First-principles data

r²SCAN predicts that a tantalum–yttrium defect pair (Ta_Hf–Y_Hf) in ferroelectric orthorhombic hafnia (remark: some electrons of Ta_Hf–Y_Hf(-3) may be the host's own) has a binding energy (positive if they attract) (Ta_Hf(-2) + Y_Hf(-1) → Ta_Hf–Y_Hf(-3)) of 0.01 eV.